Crystal & System & Method & Remark & ²H C_Q [MHz] & Asymmetry η_Q of the quadrupole coupling tensor \\
\hline
amorphous ternary oxide containing indium and zinc in a mole ratio of 5 to 1 & H atom (of a hydroxyl; nearest O at 0.970 and 2.86 Å; its O has In at 2.17 Å (which has 5 O), In at 2.30 Å (5 O), In at 2.36 Å (5 O)) at two interstitial H from a split H2 (charge 0; as one H on metal and a hydroxyl; the metals nearest to either H are In at 1.8 Å, Zn at 2.3 Å, Zn at 2.4 Å, In at 2.8 Å and In at 2.8 Å) & HSE06 on r²SCAN geometries & such values missed their lab check, which had only other elements; a learned potential made the glass & 0.291 & 0.00 \\
amorphous ternary oxide containing gallium and zinc in a mole ratio of 1 to 1 & H atom (neighbours Ga at 1.65 Å (which has 3 O), Zn at 1.78 Å (3 O); nearest O at 2.78 and 2.88 Å) at an O vacancy holding one H (charge +1; as H on metal; the missing O was bonded to 2 Ga and 1 Zn; nearest metals Zn at 1.9 Å, Ga at 2.0 Å, Ga at 3.1 Å, Zn at 3.3 Å and Zn at 3.5 Å) & LAK on r²SCAN geometries & such values missed their lab check, which had only other elements; a learned potential made the glass & 0.074 & 0.23 \\
amorphous ternary oxide containing indium and gallium in a mole ratio of 2 to 1 & H atom (neighbours Ga at 1.77 Å (which has 4 O), In at 1.88 Å (5 O); nearest O at 2.42 and 2.50 Å; H at 2.00 Å) at an O vacancy holding two H (charge 0; as two H on metals; the missing O was bonded to 1 In and 2 Ga; nearest metals Ga at 2.0 Å, Ga at 2.1 Å, In at 2.4 Å, In at 2.9 Å and Ga at 3.6 Å) & HSE06 on r²SCAN geometries & such values missed their lab check, which had only other elements; a learned potential made the glass & 0.049 & 0.55 \\
amorphous ternary oxide containing indium and zinc in a mole ratio of 1 to 1 & H atom (neighbours In at 1.79 Å (which has 5 O); nearest O at 2.86 and 2.91 Å) at interstitial H (charge -1; as H on metal; nearest metals In at 1.8 Å, Zn at 2.6 Å, In at 3.1 Å, Zn at 3.1 Å and Zn at 3.1 Å) & DFT-r2SCAN & such values missed their lab check, which had only other elements; a learned potential made the glass; usually not the lowest form at this charge & 0.050 & 0.03 \\
a-InGaZnO (In:Ga:Zn = 2:1:2) & H atom (of a hydroxyl; nearest O at 1.000 and 1.70 Å; its O has Ga at 1.82 Å (which has 4 O), Zn at 1.99 Å (4 O)) at interstitial H (charge -1; as a hydroxyl; nearest metals Ga at 2.3 Å, Zn at 2.4 Å, In at 2.9 Å, Zn at 3.1 Å and In at 3.3 Å) & LAK on r²SCAN geometries & such values missed their lab check, which had only other elements; a learned potential made the glass; the structure isn't a minimum in HSE06; metals trap two of the electrons, and in HSE06 such forms are almost never as stable as charge +1; includes a lasting rearrangement of the glass & 0.191 & 0.18 \\
a-InGaZnO (In:Ga:Zn = 1:1:4) & H atom (of a hydroxyl; nearest O at 0.970 and 1.91 Å; its O has Zn at 1.97 Å (which has 5 O), Zn at 2.07 Å (5 O), Zn at 2.09 Å (5 O)) at interstitial H (charge +1; as a hydroxyl; nearest metals Zn at 2.4 Å, Zn at 2.4 Å, Zn at 2.5 Å, Zn at 2.7 Å and In at 2.7 Å) & DFT-r2SCAN & such values missed their lab check, which had only other elements; a learned potential made the glass & 0.272 & 0.02 \\
amorphous ternary oxide containing indium and gallium in a mole ratio of 1 to 5 & H atom (neighbours Ga at 1.65 Å (which has 4 O), In at 2.01 Å (5 O); nearest O at 2.65 and 2.75 Å) at an O vacancy holding one H (charge +1; as H on metal; the missing O was bonded to 1 In and 2 Ga; nearest metals Ga at 2.0 Å, In at 2.1 Å, Ga at 3.0 Å, Ga at 3.1 Å and Ga at 3.6 Å) & LAK on r²SCAN geometries & such values missed their lab check, which had only other elements; a learned potential made the glass & 0.059 & 0.45 \\
amorphous ternary oxide containing gallium and zinc in a mole ratio of 1 to 5 & H atom (of a hydroxyl; nearest O at 0.968 and 2.20 Å; its O has Zn at 2.01 Å (which has 4 O), Zn at 2.03 Å (4 O), Zn at 2.07 Å (4 O)) at interstitial H (charge +1; as a hydroxyl; nearest metals Zn at 2.3 Å, Zn at 2.5 Å, Zn at 2.5 Å, Zn at 2.6 Å and Zn at 2.7 Å) & HSE06 on r²SCAN geometries & such values missed their lab check, which had only other elements; a learned potential made the glass & 0.294 & 0.02 \\
a-InGaZnO (In:Ga:Zn = 2:3:1) & H atom (neighbours Ga at 1.55 Å (which has 3 O), In at 2.03 Å (5 O); nearest O at 2.52 and 2.58 Å; H at 2.03 Å) at an O vacancy holding two H (charge 0; as two H on metals; the missing O was bonded to 1 In, 2 Ga and 1 Zn; nearest metals Ga at 2.0 Å, Ga at 2.2 Å, In at 2.3 Å, Zn at 2.8 Å and Ga at 3.4 Å) & LAK on r²SCAN geometries & such values missed their lab check, which had only other elements; a learned potential made the glass & 0.092 & 0.20 \\
a-InGaZnO (In:Ga:Zn = 3:2:1) & H atom (neighbours Ga at 1.57 Å (which has 4 O), In at 2.27 Å (4 O); nearest O at 2.40 and 2.51 Å) at an O vacancy holding one H (charge -1; as H on metal; the missing O was bonded to 1 In, 2 Ga and 1 Zn; nearest metals Ga at 1.8 Å, Ga at 2.2 Å, In at 2.5 Å, Ga at 3.0 Å and Zn at 3.2 Å) & HSE06 on r²SCAN geometries & such values missed their lab check, which had only other elements; a learned potential made the glass; it may ionize in a larger cell; metals trap two of the electrons, and in HSE06 such forms are almost never as stable as charge +1; includes a lasting rearrangement of the glass & 0.069 & 0.05 \\
a-InGaZnO (In:Ga:Zn = 1:3:2) & H atom (neighbours Zn at 1.61 Å (which has 3 O), Ga at 1.79 Å (4 O); nearest O at 2.38 and 2.39 Å) at an O vacancy holding two H (charge 0; as two H on metals; the missing O was bonded to 1 Ga and 3 Zn; nearest metals Zn at 1.7 Å, Zn at 2.0 Å, Ga at 2.3 Å, Zn at 2.9 Å and Ga at 3.2 Å) & LAK on r²SCAN geometries & such values missed their lab check, which had only other elements; a learned potential made the glass & 0.058 & 0.48 \\
a-InGaZnO (In:Ga:Zn = 5:1:3) & H atom (neighbours Zn at 1.66 Å (which has 3 O), Zn at 1.77 Å (4 O); nearest O at 2.76 and 2.82 Å) at an O vacancy holding one H (charge -1; as H on metal; the missing O was bonded to 2 In and 2 Zn; nearest metals Zn at 1.7 Å, Zn at 2.0 Å, In at 2.3 Å, In at 2.4 Å and Ga at 3.5 Å) & HSE06 on r²SCAN geometries & such values missed their lab check, which had only other elements; a learned potential made the glass; it may ionize in a larger cell; metals trap two of the electrons, and in HSE06 such forms are almost never as stable as charge +1 & 0.062 & 0.35 \\
amorphous ternary oxide containing indium and gallium in a mole ratio of 3 to 1 & H atom (neighbours In at 1.85 Å (which has 4 O), In at 2.27 Å (5 O), In at 2.28 Å (5 O); nearest O at 2.65 and 2.78 Å) at an O vacancy holding one H (charge +1; as H on metal; the missing O was bonded to 4 In; nearest metals In at 1.9 Å, In at 2.3 Å, In at 2.6 Å, In at 2.8 Å and In at 3.3 Å) & LAK on r²SCAN geometries & such values missed their lab check, which had only other elements; a learned potential made the glass & 0.036 & 0.32 \\
a-InGaZnO (In:Ga:Zn = 1:1:2) & H atom (neighbours Zn at 1.65 Å (which has 3 O), Ga at 1.73 Å (4 O); nearest O at 2.43 and 2.55 Å) at interstitial H (charge -1; as H on metal; nearest metals Zn at 1.6 Å, Ga at 1.7 Å, Ga at 3.5 Å, In at 3.5 Å and In at 3.6 Å) & DFT-r2SCAN & such values missed their lab check, which had only other elements; a learned potential made the glass; usually not the lowest form at this charge & 0.084 & 0.12 \\
amorphous In-Zn oxide (In:Zn = 2:1) & H atom (neighbours In at 1.77 Å (which has 4 O), In at 2.40 Å (5 O); nearest O at 2.75 and 2.79 Å) at an O vacancy holding one H (charge -1; as H on metal; the missing O was bonded to 3 In and 1 Zn; nearest metals In at 1.8 Å, In at 2.3 Å, Zn at 2.7 Å, In at 3.7 Å and In at 3.8 Å) & DFT-r2SCAN & such values missed their lab check, which had only other elements; a learned potential made the glass; it may ionize in a larger cell; metals trap two of the electrons, and in HSE06 such forms are almost never as stable as charge +1 & 0.049 & 0.24 \\
amorphous ternary oxide containing gallium and zinc in a mole ratio of 1 to 2 & H atom (of a hydroxyl; nearest O at 1.025 and 1.52 Å; its O has Ga at 1.92 Å (which has 4 O), Zn at 2.01 Å (4 O), Zn at 2.28 Å (5 O)) at interstitial H (charge +1; as a hydroxyl; nearest metals Ga at 2.2 Å, Ga at 2.4 Å, Zn at 2.5 Å, Zn at 2.7 Å and Zn at 2.9 Å) & DFT-r2SCAN & such values missed their lab check, which had only other elements; a learned potential made the glass & 0.144 & 0.17 \\